Simulation summary

Cu segregated to the coincidence interface between Mo(110) and body-centered cubic Ta(110), interfacial solute density of one atom per 0.63 nm², 9:8 surface cells in coincidence at 19.5°, tantalum layer strained by 1.1% and 1.1%; RPBE (remark: not checked against measurements; an idealized interface, with no sites tried inside the Ta; an atom of the conductor has entered the other material); energy change on moving the solute from a substitutional site in bulk Mo to the most stable segregation site: -0.71 eV
bare Ru(0001) versus hydroxylated monoclinic ZrO2(-111), with 4.5 bridging OH per nm², initial uptake of bis(ethylcyclopentadienyl)ruthenium after the inhibitor trimethoxy(propyl)silane (100 Pa; a layer with a one-molecule gap in each cell wherever it stays), precursor at 10 Pa; transition-state theory on optB88-vdW//r2SCAN+rVV10 (no better than guessing on published processes) (remark: r2SCAN+rVV10 missed its lab check on sticking probabilities; first steps on ideal surfaces, not a film's selectivity; the limits are for a further step that takes 1 s or no time; this approach missed its lab check on selectivity; uptake on ZrO2 may be too low); lower bound on log10(r_uptake on Ru(0001) / r_uptake on ZrO2) at 150 °C: 0.0; upper limit of the common logarithm of the uptake rate on Ru(0001) divided by that on ZrO2, 150 °C: 24.2
am-InGaZnO4, O atom (bonded to 2 In, 1 Ga and 1 Zn; 3.46 Å from the defect) at interstitial H (charge +1; as a hydroxyl; nearest metals Ga at 2.5 Å, Zn at 2.6 Å, Zn at 2.7 Å, In at 2.7 Å and Zn at 3.1 Å); r²SCAN (remark: such values missed their lab check; a learned potential made the glass); C_Q (e²qQ/h) of ¹⁷O: 3.72 MHz; quadrupolar asymmetry: 0.56
gas-phase dissociative ionization e⁻ + GaH(OtBu) → Ga(OtBu)⁺ + H + 2 e⁻; B2GP-PLYP-D3(BJ)//ωB97X-D3(BJ) (remark: not checked against measurements); thermochemical threshold at 0 K: 9.76 eV
Ge(100)-(2×1), with one H on each dimer atom, ordered monolayer of the alkyne C12H5F17 (Ge-H* + R-C≡CH → Ge-CH=CHR*, R = 1H,1H,2H,2H-perfluorodecyl), 3.13 molecules per nm², 2 per cell; rev-vdW-DF2 (remark: this kind of calculation missed its lab check; such changes were mostly too negative); work function change upon coating (vacuum level shift, no band bending): 0.85 eV
gaseous Zn(SMe)2⁺, doublet, cation of: bis(methanethiolato)zinc; ωB97X-D3(BJ); ZPE: 2.115 eV
4H-SiC (space group P63mc), N migration by the vacancy mechanism, path: the lowest for long-range travel within one plane, on C's site, paired with a vacancy of C, charge -1; r²SCAN (remark: a rival form or path lies close; not checked against measurements); ΔP_min, lowest principal value of the transition-state elastic dipole tensor less the orientational average of the ground-state one (P > 0 for expansion): -17.6 eV; middle principal value of the elastic dipole difference between the transition state and the orientational average of the ground state, positive for expansion: 11.5 eV; ΔP_max, largest principal elastic dipole of the transition state after subtracting the orientation-averaged ground-state dipole (positive for dilatation of the crystal): 22.5 eV
oxygen vacancy (V_O) in the vicinity of the SiO2/Si(111) interface, site in the amorphous SiO2 film, 3.8 Å off interface 2, CN = 2 (Si); HISS (remark: one site in one model; a metastable level in HSE06; the same calculation in HSE06 missed its lab check); thermodynamic transition level ε(+2/+1) relative to the Si valence band maximum: 0.48 eV
one Cl2 molecule on a freestanding h-BN monolayer with one hydrogen-passivated nanopore (a six-atom hexagon removed, 6 rim atoms, one H per rim atom); r2SCAN+rVV10 (remark: r2SCAN+rVV10 missed its lab check on the few such cases measured; bonds of the sheet break open; the molecule pulls one of the sheet's atoms from its place; HCl comes free of the sheet; one such state, which may not be the lowest); energy relative to the free gas (dissociated): -2.66 eV
gaseous Ru(allyl)Br(CO)2⁻, doublet, anion of: (allyl)bromodicarbonylruthenium; ωB97X-D3(BJ); Hirshfeld spin population on the allyl ligand: 0.10; Hirshfeld spin population ρ_spin(Br): 0.06; minimum Hirshfeld spin population on a single CO ligand: 0.03; maximum net Hirshfeld spin population (α − β) on one metal-bound CO: 0.10
Si(110):H, reaction GeH2(g) + H* → GeH3* (insertion in a surface bond) at a surface Si atom, surface cell area 1.25 nm²; RPBE//r2SCAN+rVV10 (remark: not checked against measurements); adsorption energy before reaction (negative if bound): -0.35 eV; reaction energy with the separated reactants as the zero of energy, to the product: -1.48 eV
TiN (space group Fm-3m), Zn on Ti's site; r²SCAN (remark: not checked against measurements); Zn impurity formation energy, referenced to bulk Zn and bulk Ti: 3.95 eV
(2,4-dimethylpentadienyl)(ethylcyclopentadienyl)ruthenium adsorbed on α-cristobalite SiO2(101) with 2.4 OSiMe3 and 2.4 OH per nm², non-dissociative adsorption, θ = 0.61 nm⁻²; r2SCAN+rVV10 (remark: distant slab atoms move, so it may depend on the cell's size; one of several forms of this termination); net Bader charge of the adsorbate: 0.01 e; adsorption-induced vacuum level shift: 0.30 eV
third intermediate in the aqueous cleavage of the Si-O bond of SiF3-OSi(NH2)3 (a cluster model of silicon oxynitride) by water, 3 further explicit waters, in pure water, associative path; at this point: adduct; B3LYP-D4/C-PCM; d(Si–O) for the bond to the leaving group: 1.892 Å
Mo(CH2CHCH2)Cp(CO) adsorbed on Mo(111); RPBE//rev-vdW-DF2 (remark: the same calculation in rev-vdW-DF2 missed its lab check); formation energy relative to Mo(s), CH4(g), H2O(g) and H2(g): 9.99 eV
aqueous [WO(O2)2(OH)2]²⁻, distorted pentagonal bipyramidal, singlet, ligand bound by 4 O; ligand, in any protonation state: peroxide; ωB97M-V/SMD//B3LYP-D4 with no outer waters; lowest Wiberg bond order from W to the ligand's O: 0.60; highest Wiberg bond order from W to the ligand's O: 0.66; Wiberg bond index between tungsten and the oxo oxygen: 1.64; smallest W–O(hydroxide) Wiberg bond index (WBI): 0.46; greatest Wiberg bond index from W to a hydroxido ligand: 0.61
Zr + Sn system (two neutral atoms in free space), lowest state found, referenced to the free atoms; scalar-relativistic Hartree-Fock (remark: not checked against measurements); E_int at R = 0.3 Å: 11673.5 eV; E_int at R = 0.35 Å: 8030.1 eV; E_int at R = 0.4 Å: 5525.2 eV; E_int at R = 0.45 Å: 3932.8 eV; E_int at R = 0.5 Å: 2900.3 eV; E_int at R = 0.6 Å: 1682.2 eV
substrate-free HfO2 film with a thickness of 8 cation layers, cut parallel to the (101) plane of the polar Pca21 crystal, top and bottom surfaces each with 1 NH replacing oxygen per 36 Å² cell, polar direction c; one-shot HSE06 on r2SCAN+rVV10 orbitals and geometries (remark: not checked against measurements); bulk energy difference ΔE, parent phase minus monoclinic (P21/c) phase: 71.9 meV per cation
cation-codoped polar orthorhombic ZrO2 containing Sc (3.12% of cation sites) and V (3.12% of cation sites), zero stress, single Zr30ScVO64 SQS, single domain, axis 1 ∥ long axis, axis 3 ∥ P (fluorite reference); DFT-LDA (remark: not checked against measurements); piezoelectric stress coefficient e33: -1.85 C m⁻²; piezoelectric stress coefficient e31: -1.76 C m⁻²; piezoelectric stress coefficient e32: -1.99 C m⁻²; piezoelectric stress coefficient e15: -0.22 C m⁻²; piezoelectric stress coefficient e24: 0.75 C m⁻²
anatase modification of TiO2, single-domain C2/c film, (112) orientation, biaxial strain of +3%, a ≤ b along the ideal anatase axes, fixed cell at 0 K; r2SCAN+rVV10 with PBEsol's Born charges and ε∞ (remark: this method missed its lab check); relative permittivity normal to the film between −1 and +1 MV/cm: 48.7; induced OOP polarization at a bias field of 1 MV/cm: 4.23 μC cm⁻²; energy-storage density W at 1 MV/cm normal to the film: 2.11 J/cm³
cyclo[C(C)CHCHCHCH]_ads → cyclo[C(C)CCHCHCH]_ads + H_ads at the iridium (211) surface; harmonic transition-state theory on optB88-vdW//rev-vdW-DF2 (remark: the same calculation in rev-vdW-DF2 missed its lab check on barriers); log10(kf/s⁻¹) at 200 °C: 4.2; log10(kf/s⁻¹) at 300 °C: 5.8; log10(kf/s⁻¹) at 400 °C: 6.9; log10 of the backward rate constant in site⁻¹ s⁻¹ at 300 °C and unit coverages: 5.0
tetragonal MoSi2 (space group I4/mmm), (110) stacking fault, translation vector 1/4[1-11], at a constant stress giving 3% elongation along the plane normal, with the work against it counted; LDA on r2SCAN geometries (remark: the same calculation in r2SCAN missed its lab check); planar fault energy: 371 mJ/m²
a-InZnO (In:Zn = 1:1), In atom (neighbours O at 2.08, 2.15, 2.16, 2.20, 2.23 and 2.28 Å; nearest metal In at 3.18 Å; 4.67 Å from the defect) at an O vacancy (charge +1; the missing O was bonded to 1 In and 3 Zn; nearest metals In at 1.8 Å, Zn at 1.9 Å, Zn at 2.2 Å, Zn at 2.6 Å and Zn at 3.3 Å); HSE06 on r2SCAN geometries (remark: a learned potential made the glass; it may ionize in a larger cell; this form is never the stable one in HSE06); s-like net spin within the atom's PAW radius: 0.003 electrons; p-orbital spin population in the atom's PAW sphere: 0.003 electrons; nd↑ − nd↓ in the atom's PAW sphere: 0.001 electrons
product adduct of AlH(CH3)2 and Si(CH3)(OSiH3)3 resulting from the gas-phase reaction between Al(CH3)3 and SiH(OSiH3)3, singlet; second reactant: a molecular model of a hydride; surface modeled: silica; PBE0-D3(BJ)//ωB97X-D3(BJ) (remark: not checked against measurements); H(298 K) − ΣH(free reactants, 298 K): -91.7 kJ mol⁻¹